Computed values

Q: What does r2SCAN meta-GGA give for Ta<sub>4</sub>V<sub>2</sub>C<sub>3</sub>N<sub>3</sub> (P-62m, hexagonal)?
A: The DOS near E<sub>F</sub> (about ±0.4 eV) is 0.536 states/eV per atom.

Task: estimate the DFT (PBEsol) result for TaVO<sub>4</sub> (P-42<sub>1</sub>m, tetragonal) (no spin).
Answer: DOS near E<sub>F</sub> (about ±0.4 eV) 0.737 states/eV per atom and energy difference E − E<sub>FM</sub> (reference initialized as FM) 387.3 meV per V atom